Computed values

| Crystal | Symmetry | Functional | Volume [Å3/atom] |
|---|---|---|---|
| orthorhombic B2 Mo1 Ni2 Ti1 | Pmn2_1 | r²SCAN | 10.2 |